Calculations on BaSrW2O8 in I-4 with GGA-PBEsol yield a longitudinal speed of sound in a polycrystal of 4.022 km/s, a transverse speed of sound in a polycrystal of 2.097 km/s and an elastic Debye temperature of 280.3 K.